Simulation summary

IrPtPd4Au2 in I4/mmm / DFT (r2SCAN) / volume per atom: 15.5 Å³ per atom